Computed values

| crystal | symmetry | case | functional | remark | result |
|---|---|---|---|---|---|
| an extra Co atom in borosilicate glass with four B to 15 Si | - | charge +2, Fermi level at mid-gap, mean over cells' lowest sites | HSE06 on r2SCAN geometries | not checked against measurements; the glass is a bond-switching model | solution energy (against a free Co atom) -0.69 eV |
| gas-phase reaction Y(iPr-amd)3 + H2O → Y(OH)(iPr-amd)2 + HiPr-amd | - | iPr-amd: N,N'-diisopropylacetamidinato | ωB97M-V//PBE0-D3(BJ) | not checked against measurements | reaction enthalpy at 298 K 56.7 kJ/mol; Gibbs energy of reaction at 298 K and 1 bar 31 kJ/mol; Gibbs energy of reaction at 500 K and 1 bar 13 kJ/mol; Gibbs energy of reaction at 700 K and 1 bar -6 kJ/mol |
| low quartz (O2Si) | - | vacancy–Sn defect pair (VO–SnSi), charge -1, spin 1/2, about C1 symmetry, nucleus: O with 2 Si at 1.61 to 1.63 Å, 3.76 Å from the atom with the most spin | r2SCAN on HSE06 geometries | in a test radical the isotropic part was over 25% off the all-electron value | isotropic ¹⁷O hyperfine coupling a -59.8 MHz; axial ¹⁷O hyperfine coupling b (A∥ = a + 2b) -9.26 MHz |
| non-crystalline Ta2O5 with 4.7 surface OH groups per square nanometer | - | reaction [C5H7O2]* + Ru(EtCp)2 → EtCp* + [C5H7O2]Ru(EtCp)* (Ru(EtCp)2 = bis(ethylcyclopentadienyl)ruthenium) at a full inhibitor layer of acetylacetone (enol) (bound by Hacac + OH* → C5H7O2* + H2O; 3.1 per nm²), less one molecule per cell,, 1.27 nm² cell | r2SCAN+rVV10 | not checked against measurements; a lower path may exist; from a constrained structure, not a true saddle; one patch of a glass that a learned potential made; the constraint may raise the top; the slab has a lower form | transition-state energy (relative to the separated reactants) 3.27 eV; activation barrier (from the adsorbed state) 4.39 eV |
| H-containing amorphous SiOCN (11 at.% H, simulated as Si40O40N18C10H14) | - | reaction Si-O + H2 → Si-H + H-O of one molecule with one Si-O bond, at one 1.63 Å bond picked as typical, with the attacked Si bonded to 3 O and 1 C, and the leaving O to 2 Si at an angle of 160° to the bond | r2SCAN+rVV10 | this method missed its lab check on reaction energies; the glass is a bond-switching model | free energy of reaction (each gas at 1 bar, 25 °C) 2.75 eV; free energy of reaction (each gas at 1 bar, 400 °C) 3.23 eV; free energy of reaction (each gas at 1 bar, 900 °C) 3.86 eV |
| EtSH adsorbed on Ir(111), with a quarter layer of O in fcc hollows (2×2) | - | coverage 0.98 per nm², intact | vdW-DF2 | not checked against measurements | adsorption energy (negative if bound) -1.14 eV |
| gaseous BH(CO) | - | name: carbonylhydridoboron | ωB97M-V//ωB97X-D3(BJ) | the singlet is spin-contaminated, so the true gap is probably about twice this | electronic energy of the singlet relative to the triplet 0.38 eV |
| single gas-phase pair of neutral Sb and Xe atoms | - | lowest electronic state found, head-on collision, by centre-of-mass energy | scalar-relativistic PBE0 | not checked against measurements | distance of closest approach (at 1000 eV) 0.746 Å; distance of closest approach (at 3000 eV) 0.535 Å |
| alpha-Al2O3 | R-3c, no. 167 | vacancy–Cl defect pair (VAl–ClO), charge +1, spin 1/2, about C1 symmetry, nucleus: Al with 6 O at 1.80 to 1.98 Å, 1.92 Å from the atom with the most spin | r2SCAN on HSE06 geometries | the ground state is unsure | net spin on the atom (in its Voronoi cell) -0.004 electrons |
| clean tungsten (110) surface | - | reaction [C2H6N]* + HfCpCl3 → Cl* + [C2H6N]Hf(C5H5)Cl2 (HfCpCl3 = trichloro(cyclopentadienyl)hafnium) at a full inhibitor layer of bis(dimethylamino)dimethylsilane (bound by SiMe2(NMe2)2 → SiC4H12N* + C2H6N*; 1.3 per nm²), 1.48 nm² cell | rev-vdW-DF2//r2SCAN+rVV10 | not checked against measurements | reaction energy (from the separated reactants to the adsorbed products) -0.63 eV |
| reaction [VO(C2H5NO2)(OH)2(H2O)2]⁺ ⇌ [VO2(C2H4NO2)(H2O)] + 2 H2O + H⁺ in aqueous solution | - | ligand, in any protonation state: glycinate | PBE0-D3(BJ)/SMD//B3LYP-D4 with no outer waters and a literature proton hydration energy | the same calculation in ωB97M-V/SMD missed its lab check; the method's mean absolute error on like measurements is 4.1 log units | pKa at 25 °C -4.5 |
| BO* + * → B* + O* on Mo(110), with * a surface site | - | - | optB88-vdW//rev-vdW-DF2 | not checked against measurements | reaction energy (each species adsorbed separately) -0.21 eV |
| atomic O adsorbed on bare monoclinic HfO2(-111) | - | coverage 0.76 per nm² | RPA@PBEsol//r2SCAN+rVV10 | not checked against measurements | adsorption energy (negative if bound) -2.31 eV |
| CH3N(CH)CH3* dissociation to CH3N(CH)CH2* + H* on Ni-terminated δ-Ni2Si(100) (cell axes ordered b < a < c) | - | - | RPBE//rev-vdW-DF2 | - | activation barrier from the adsorbed reactant 0.92 eV |
| Al(111) with a terrace F coverage of 3.6 nm⁻² | - | etch step *AlF2 + *F → AlF3(g) (the Al is an adatom, and takes F from the terrace), 1.10 nm² cell | rev-vdW-DF2//r2SCAN+rVV10 | not checked against measurements | reaction energy (to the separated products) 0.59 eV; reaction energy (to the adsorbed products, before desorption) -0.45 eV; desorption energy of the gaseous product 1.04 eV; reaction energy (to the adsorbed product in its lowest form found) -0.82 eV; desorption energy of the gaseous product (from its lowest adsorbed form found) 1.41 eV |
| In-Ga-Zn oxide (amorphous, 1:1:2 metal atomic ratio) | - | Zn atom (neighbours O at 1.91, 1.93 and 1.98 Å; H at 1.80 Å; nearest metal Zn at 2.67 Å; 1.8 Å from the defect) at interstitial H (charge 0; as H on metal; nearest metals Zn at 1.8 Å, Zn at 1.8 Å, Ga at 2.5 Å, Zn at 2.9 Å and Zn at 3.0 Å) | HSE06 on r2SCAN geometries | a learned potential made the glass; the structure isn't a minimum in HSE06; this form is never the stable one in HSE06 | net s spin on the atom (in its PAW sphere) -0.010 electrons; net p spin on the atom (in its PAW sphere) 0.019 electrons; net d spin on the atom (in its PAW sphere) 0.046 electrons |
| Ag_3 cluster adsorbed on Cu(100) | - | lowest form found, unreacted with the surface | PBEsol | the same calculation in r2SCAN+rVV10 missed its lab check | binding energy per atom against isolated adatoms (positive if bound) 0.17 eV; energy to detach one atom as an isolated adatom 0.28 eV; energy per atom relative to the bulk metal 0.15 eV; binding energy per atom against free atoms (positive if bound) 2.94 eV |
| gaseous tris(ethylcyclopentadienyl)yttrium (Y(EtCp)3) | - | C atom (bonded to 3 C and Y; one of 3 alike), isolated molecule | RPBE ΔSCF on r2SCAN+rVV10 geometries | its lab check passed, but lacked some of these elements | core-level C 1s binding energy (from the vacuum level, calibrated to one measured line) 289.43 eV; core-level C 1s binding-energy shift (relative to C bonded to 4 H in gaseous CH4) -1.41 eV |
| amorphous In-Ga oxide (In:Ga = 1:2) | - | O vacancy (charge +1; the missing O was bonded to 1 In and 2 Ga; nearest metals Ga at 1.7 Å, In at 1.9 Å, Ga at 2.3 Å, In at 2.7 Å and Ga at 3.5 Å) | HSE06 | not checked against measurements; a learned potential made the glass | energy relative to the mean of the two neighbouring charge states (positive if this form is never stable) 0.82 eV |
| Ru(0001), with a full layer of H in fcc hollows versus methylated amorphous SiO2 (a model of SiOCH), with 2.8 Si-CH3 and 1.4 OH per nm² | - | initial uptake of bis(ethylcyclopentadienyl)ruthenium after the inhibitor (dimethylamino)trimethylsilane (100 Pa; a layer with a one-molecule gap in each cell wherever it stays, which leaves SiOCH with none), precursor at 10 Pa | transition-state theory on r2SCAN+rVV10 (no better than guessing on published processes) | this method missed its lab check on sticking probabilities; first steps on ideal surfaces, not a film's selectivity; one patch of a glass that a learned potential made; the limits are for a further step that takes 1 s or no time; the slab may have a lower form; this approach missed its lab check on selectivity; uptake on H-covered Ru may be too high; uptake on SiOCH may be too high | lower limit of log10 of the uptake rate on H-covered Ru over that on SiOCH (150 °C) 5.6; upper limit of log10 of the uptake rate on H-covered Ru over that on SiOCH (150 °C) 9.5 |
| N_O in a-InGaZnO4 (cooling rate 270 K/ps) | - | at an O site originally bonded to Zn at 1.87 Å, Zn at 1.98 Å, In at 2.08 Å, In at 2.22 Å | HSE06 | a learned potential made the glass; not checked against measurements, and a related check on crystals missed; a single hole may be bound too weakly; one site in one model | transition level below conduction band (0/-1) 0.99 eV; transition level above valence band (0/-1) 1.33 eV |
| gas-phase reaction Si(CH3)4 + HCOOH → Si(CH3)3(OCHO) + CH4 | - | - | transition-state theory with Eckart tunneling on ωB97M-V//ωB97X-D3(BJ) | this method missed its lab check on rates | log10 of the rate constant in cm³ molecule⁻¹ s⁻¹ (100 °C, high-pressure limit) -37.8; log10 of the rate constant in cm³ molecule⁻¹ s⁻¹ (200 °C, high-pressure limit) -32.9; log10 of the rate constant in cm³ molecule⁻¹ s⁻¹ (300 °C, high-pressure limit) -29.6; log10 of the rate constant in cm³ molecule⁻¹ s⁻¹ (400 °C, high-pressure limit) -27.3 |
| O-for-N substitution at the (10-10) 180° domain wall of wurtzite-structure AlN | - | the zigzag inversion boundary IDB*, charge +1, one defect per 93 Å² of wall | r2SCAN+rVV10 | - | shortest bond of O (at its best place at the wall) 1.92 Å; Bader charge of O (at its best place at the wall) -1.79 e; shortest bond of O (in its preferred domain) 1.95 Å; Bader charge of O (in its preferred domain) -1.80 e |
| O in place of one Al atom 2.5 Å below the Al/Sc-terminated Al3Sc(111) surface | - | O relaxes off the site | rev-vdW-DF2 | metastable, as the impurity lies lower away from the site | height of O above the clean surface's top atoms -1.48 Å; displacement of O from the lattice site 1.67 Å; distance from O to the nearest Al 1.91 Å; distance from O to the nearest Sc 2.11 Å; Bader charge of O -1.63 e; largest displacement of a host atom 0.75 Å |